First-principles data

When RuB2(100) surface (space group Pmmn, No. 59) (slab thickness = 4.3 Å) is calculated with DFT-r2SCAN, the mean nearest-neighbour (NN) spacing is 1.864 Å, the separation of the film's two opposite outermost atomic planes is 2.691 Å and the shortest interatomic contact is 1.711 Å.
When Na3In(100) surface (space group I4/mmm, No. 139) (slab thickness = 7.3 Å) is calculated with DFT-PBEsol, the mean nearest-neighbour (NN) spacing is 3.259 Å, the separation of the film's two opposite outermost atomic planes is 5.536 Å and the shortest interatomic contact is 3.177 Å.
When a (110) film of NiAl (t ≈ 12 Å, outermost Al atoms replaced with Pt) is calculated with DFT-PBEsol, the mean nearest-neighbour (NN) spacing is 2.432 Å, the vertical height h between the lowest and highest atoms is 10.28 Å and the substituent–host nearest-neighbor distance in the film is 2.482 Å.
We ran DFT-PBE on cubic Ti2C(001) surface (slab thickness = 4.3 Å) and found that its mean nearest-neighbour (NN) spacing is 2.093 Å, its separation of the film's two opposite outermost atomic planes is 2.331 Å and its shortest interatomic contact is 2.083 Å.